Computed values

Q: What does PBEsol on HSE06 geometries give for the vacancy-indium pair (V_Ga–In_Ga) in gallium nitride (charge 0, spin 3/2, about Cs symmetry, nucleus: Ga with 4 N at 1.92 to 1.95 Å, 5.2 Å from the atom with the most spin, mean of 2 alike)?
A: The ⁶⁹Ga nuclear quadrupole coupling eQV_zz/h is 10.3 MHz and the spin-up minus spin-down electron count in the atom's Voronoi cell is -0.002 electrons.

Q: What does HSE06 give for C on O's site next to interstitial Li in β-Ga2O3 (space group C2/m) (charge 0, spin 1/2, on the O site with 4 Ga at a mean 2.01 Å, about C1 symmetry, nucleus: Ga with 5 O at 1.89 to 2.14 Å, 1 C at 2.00 Å and 1 Li at 2.27 Å, 2.0 Å from the atom with the most spin) (remark: this charge is never the stable one)?
A: The ⁶⁹Ga nuclear quadrupole coupling eQV_zz/h is -52.2 MHz, the asymmetry parameter of the electric-field-gradient (EFG) tensor is 0.21, the spin-up minus spin-down electron count in the atom's Voronoi cell is -0.002 electrons, the s contribution to the site's PAW-sphere spin magnetisation is -0.006 electrons, the net p-electron spin within the atom's projector augmented-wave sphere is -0.004 electrons and the d-orbital spin population in the atom's PAW sphere is 0.003 electrons.

Q: What does PBEsol on HSE06 geometries give for the gallium-carbon pair (Ga_Al–C_N) in aluminum nitride (charge +1, spin 1, about C1 symmetry, nucleus: Ga with 3 N at 1.90 to 1.94 Å and 1 C at 2.00 Å, part of the defect, 2.0 Å from the atom with the most spin)?
A: The ⁶⁹Ga nuclear quadrupole coupling eQV_zz/h is -13.3 MHz and the spin-up minus spin-down electron count in the atom's Voronoi cell is 0.026 electrons.

Q: What does r2SCAN on HSE06 geometries give for the magnesium-lithium pair (Mg_Zn–Li_Zn) in monoclinic IGZO (space group P2/m, monoclinic) (Ga and Zn ordered in rows, charge +1, spin 1, about Cs symmetry, nucleus: Ga with 5 O at 1.87 to 2.12 Å, 1.92 Å from the atom with the most spin, mean of 2 alike)?
A: The ⁶⁹Ga nuclear quadrupole coupling eQV_zz/h is 10.1 MHz and the spin-up minus spin-down electron count in the atom's Voronoi cell is -0.011 electrons.